Calculated properties

Crystal & Symmetry & Case & Functional & Remark & Result \\
\hline
NiAgAl$_{2}$ & P4/mmm, No. 123 & - & r2SCAN & - & V/N 13.9 Å3/atom \\
SrCu$_{2}$In$_{5}$ (001) surface & C2/m, No. 12 & film 12.1 angstroms in thickness & PET-MAD-S 1.6 (machine-learned potential) & - & E$_{surf}$ 0.74 J/m² \\
Ta2Pt2Se5Te3 & P3m1 & neutral Li interstitial, 36-atom cell, from the pure elements & rVV10 & - & defect formation enthalpy ΔH$_{f}$ -1.11 eV \\
Fe$_{6}$AlSi$_{5}$ (001) surface & Immm, No. 71 & film 17.5 angstroms in thickness & LDA & - & electronic DOS in a window of about ±0.2 eV centered on the Fermi energy 0.603 states/eV per atom \\
Ti$_{2}$MoNi$_{9}$ & P4/mmm, No. 123 & neutral vacancy on the Ni sublattice (V$_\text{Ni}$) (site 1 of 4), cell size N$_{atoms}$ = 48 & LDA & - & electronic DOS in a window of about ±0.4 eV centered on the Fermi energy 1.020 states/eV per atom \\
LiIrSn$_{4}$ & Fmmm, No. 69 & Ag dopant on a Li site (Ag$_\text{Li}$), 1 in every 4 substituted & r²SCAN+SOC & doubtful: it includes the strain energy of another functional's geometry & substitution energy E$_{sub}$ 1.37 eV \\
BaCa$_{4}$Zn & P4/mmm, No. 123 & neutral interstitial B (B$_\text{i}$), cell size N$_{atoms}$ = 24 & r2SCAN & - & electronic DOS in a window of about ±0.4 eV centered on the Fermi energy 1.038 states/eV per atom \\
Mg2Sc2MnS6 & C2/m & (110) surface, 5.2 Å film & r2SCAN & - & E$_{surf}$ 0.88 J/m² \\
ScSb & P63/mmc & (11-20) surface, 10.2 Å film & WC & - & electron work function 4.07 eV \\
Y5Ag & P4/mmm & - & PET-MAD-S 1.6 (machine-learned potential) & - & V/N 30.2 Å3/atom \\
Sn$_{4}$GeSi$_{7}$ & P1, No. 1 & Bi dopant on a Sn site (Bi$_\text{Sn}$) (site 2 of 4), 1 in every 12 substituted & LDA & doubtful: it includes the strain energy of another functional's geometry & substitution energy E$_{sub}$ 0.82 eV \\
Ba$_{2}$LaTaO$_{6}$ & R$\bar{3}$, No. 148 & Ce dopant on a Ba site (Ce$_\text{Ba}$), Ce doping level: 25% & HISS & doubtful & calculated largest gap near E$_{F}$ 3.297 eV \\
Hf3NbV8 & Cm & neutral V vacancy (site 2 of 4), 36-atom cell, from the pure elements & PBEsol & doubtful: it relaxed to a cell whose proportions differ from the given one's by over 8% & defect formation enthalpy ΔH$_{f}$ 1.91 eV \\
PtNi$_{2}$ & C2/m, No. 12 & - & PBEsol & - & net spin moment 0.55 μ_B/atom \\
ScZr$_{2}$Au$_{6}$ & C2/m, No. 12 & - & PBEsol & - & compression modulus 154 GPa \\
LaYRuPd & F$\bar{4}$3m, No. 216 & - & PBEsol & - & calculated E$_{gap}$ 0.00 eV \\
ordered Ba$_{0.5}$Ca$_{0.5}$ZnGa & P$\bar{3}$m1, No. 164 & Tl dopant on a Ga site (Tl$_\text{Ga}$), 1 in every 8 substituted & HSE06 & - & substitution energy E$_{sub}$ 0.19 eV \\
CsAlSe$_{2}$ & C2/c, No. 15 & - & r2SCAN & - & V/N 34.8 Å3/atom \\
GdCr$_{2}$Si$_{2}$ & I4/mmm, No. 139 & - & PBEsol & - & V/N 15.5 Å3/atom \\
NaSrGaF$_{6}$ & P312, No. 149 & O dopant on a F site (O$_\text{F}$), O doping level: 5.56% & HSE06 & - & calculated largest gap near E$_{F}$ 3.963 eV; calculated energy separation between the highest filled and lowest empty states 3.963 eV; cell spin magnetic moment 1 μB; largest single-site spin moment (m$_{max}$) 0.842 μB \\
ordered Ta$_{0.25}$Nb$_{0.75}$Zn$_{3}$ & P$\bar{6}$m2, No. 187 & - & r2SCAN & - & electronic DOS in a window of about ±0.4 eV centered on the Fermi energy 0.531 states/eV per atom \\
Ba$_{5}$Mg & C2/m, No. 12 & - & PBEsol & - & minimum optical phonon frequency ω$_{min}$ at the Γ point (imaginary modes negative) 34.53 cm-1 \\
TaNb$_{2}$WCo$_{8}$ & P3m1, No. 156 & Zr dopant on a Nb site (Zr$_\text{Nb}$) (next to 12 Co, 1 Nb and 3 W), 1 in every 6 substituted & r2SCAN & - & electronic DOS in a window of about ±0.4 eV centered on the Fermi energy 1.395 states/eV per atom \\
CsInBr$_{2}$ (001) surface & C2/c, No. 15 & film 6.7 angstroms in thickness & r2SCAN & - & ionization potential 4.51 eV \\
ordered Hg$_{0.75}$Zn$_{0.25}$S$_{0.5}$Se$_{0.5}$ & Cmm2, No. 35 & neutral vacancy on the S sublattice (V$_\text{S}$), supercell size: 32 atoms, reference: pure elements & r2SCAN & - & defect formation enthalpy ΔH$_{f}$ 1.69 eV \\
LaScTa2O8 & No. 3 & - & RPA@r²SCAN & - & E$_{form}$ -3.39 eV/atom \\
ZrSe$_{5}$ & Cmcm, No. 63 & - & rev-vdW-DF2 & - & V/N 26.3 Å3/atom \\
SrScAs & P4/nmm & neutral Sc-on-As antisite, 48-atom cell, from the pure elements & r²SCAN+rVV10 & - & defect formation enthalpy ΔH$_{f}$ 5.40 eV \\
BaSrUCoO$_{6}$ & F$\bar{4}$3m, No. 216 & - & MACE-MPA-0 (machine-learned potential) & - & Debye temperature derived from elastic moduli 184.0 K \\
Ba$_{3}$SiCl$_{2}$ & Immm, No. 71 & S dopant on a Cl site (S$_\text{Cl}$), 1 in every 10 substituted & PBEsol+D3 & doubtful: it includes the strain energy of another functional's geometry & substitution energy E$_{sub}$ 0.15 eV \\
Y$_{3}$CuZn$_{2}$ & P4/mmm, No. 123 & - & PET-OMAD-S (machine-learned potential) & - & V/N 21.3 Å3/atom \\
La$_{2}$Cr$_{2}$CSi$_{2}$ (100) surface & I4/mmm, No. 139 & film 9.9 angstroms in thickness & HSE06 & - & calculated E$_{gap}$ 0.00 eV \\